[r2SCAN+rVV10] Cs2Pa2PuTe6 (space group C2/m): energy of formation = -1.25 eV per atom
[r2SCAN+rVV10] Cd3SeS2 (space group Fdd2, orthorhombic): electrons per atom (filled shells, Cd 4d) = 10, band centre from the valence band top (filled shells, Cd 4d) = -7.68 eV, electrons per atom (filled shells, Se 4p) = 5.2, band centre from the valence band top (filled shells, Se 4p) = -1.79 eV, electrons per atom (filled shells, S 3p) = 5.2, band centre from the valence band top (filled shells, S 3p) = -2.17 eV
[r2SCAN] Hf2TiIr2In3 (space group Amm2, orthorhombic): resistivity times mean free path along worst axis = 70.9 ×10⁻¹⁶ Ω m²
[r2SCAN] Tl3PO4 (space group P63): mean Bader charge (Tl) = 0.74 e, mean Bader charge (P) = 3.84 e, mean Bader charge (O) = -1.51 e
[r2SCAN+rVV10] Y6PtTe3S2 (space group C2/m): permittivity at 633 nm (ε1) = 2.7, permittivity at 633 nm (ε2) = 6.8
[r2SCAN+U shifted to the HSE06 gap] TlUGeO5 (space group C2/c, monoclinic): onset of direct absorption at 1 per μm = 3.92 eV, calculated onset above band gap = 0.40 eV, onset of direct absorption at 10 per μm = 5.04 eV, direct absorption at 589 nm = 0.00 per μm, efficiency of an ideal solar cell 0.5 μm thick by direct absorption = 0.2 %
[GW (G0W0 from r2SCAN)] Mg3ZnO4 (space group Cm, monoclinic): calculated least direct gap = 5.38 eV, quasiparticle weight at valence top = 0.78, quasiparticle weight at conduction bottom = 0.85, calculated band gap with spin-orbit coupling = 5.37 eV, calculated least direct gap with spin-orbit coupling = 5.37 eV
[r2SCAN] Tl2GaCrO6 (space group C2/m, monoclinic): field gradient Vzz (Cr) = 1.87 ×10²¹ V/m², field gradient's asymmetry (Cr) = 0.29, quadrupole coupling size (Cr) = 6.77 MHz, highest NQR line (Cr) = 3.43 MHz
[r2SCAN] LaPd3Si2 (space group C2/m): states at the Fermi level per eV per atom of its element (La 5d) = 0.56, states at the Fermi level per eV per atom of its element (La 4f) = 0.072, states at the Fermi level per eV per atom of its element (Pd 4d) = 0.26, states at the Fermi level per eV per atom of its element (Si 3p) = 0.46
[r2SCAN] Ca3MgSn (space group Cmcm, orthorhombic): absorption of a small sphere in water (400 to 700 nm) = 23 μm²/μm³, absorption of a small sphere in water (700 to 1350 nm) = 5.9 μm²/μm³
[r2SCAN] Na2Ca3PuS6 (space group C2/m, monoclinic): electron mass (at 9° from the normal to the ab plane) = 3.7 m_e, electron mass (along b) = 23 m_e, electron mass (at 9° from a) = 25 m_e
[r2SCAN+U+rVV10] V3OI7 (space group P3m1): magnetisation = 0.21 T
[r2SCAN+rVV10 shifted to the HSE06 gap] K2ZrBr4Cl2 (space group C2/m, monoclinic): refractive index at long wavelengths = 1.87, electronic permittivity = 3.50, refractive index at 589 nm = 1.93, birefringence at long wavelengths = 0.053, birefringence at 589 nm = 0.068, Abbe number = 19
[r2SCAN] Sr2La4Mg2RuO12 (space group I4/mmm): states at the Fermi level = 0.063 per eV per atom
[r2SCAN] CaZr2Pd3 (space group P4/mmm): elastic constant (C11) = 139 GPa, elastic constant (C12) = 86.6 GPa, elastic constant (C13) = 61.3 GPa, elastic constant (C33) = 155 GPa, elastic constant (C44) = 23.0 GPa, elastic constant (C66) = 41.2 GPa
[r2SCAN] Ca5SiO4(AsO4)2 (space group P212121, orthorhombic): electrons per atom (filled shells, O 2p) = 5.2, band centre from the valence band top (filled shells, O 2p) = -2.13 eV